Simulation summary

PET-OMAD-S (machine-learned potential) gives orthorhombic ordered In0.6Ga0.4P0.2As0.8 (Imm2) a volume per atom of 25.4 Å³ per atom.